First-principles data

Compound  Space group  Case  Method  me* [mₑ]
Bi7SbS12  Pm, monoclinic  -  TPSS  0.39
silver lead manganese chloride (Ag2PbMnCl6)  R-3, rhombohedral  -  PBEsol  1.42
ordered Hg0.4Zn0.6Se  Imm2, orthorhombic  -  r2SCAN  0.06
cesium rubidium telluride (CsRbTe3)  Cmc2_1, orthorhombic  -  PBEsol  0.57
Al4ZrSiO10  Amm2, orthorhombic  -  MN15-L  0.62
Th2S2SeH2  R-3m, rhombohedral  free-standing 2D crystal, 1 monolayer  rVV10  0.71
indium gallium aluminum nitride (InGa3Al2N6)  P31m, trigonal  -  HSE06  0.23
Lu2CCl2  R-3m  sheet, 2 layers  TM  0.31